Computed values

1. Hf3Cu4Si4 (Immm, No. 71): r2SCAN meta-GGA nearest neighbours (Cu–Si) 2.20 Å, nearest neighbours (Hf–Si) 2.84 Å
2. C12H14I6N2 (P-1, No. 2): r²SCAN+rVV10 elastic constant (C11) 21.2 GPa, elastic constant (C12) 8.2 GPa, elastic constant (C13) 5.0 GPa, elastic constant (C22) 15.0 GPa, elastic constant (C23) 11.9 GPa, elastic constant (C33) 32.1 GPa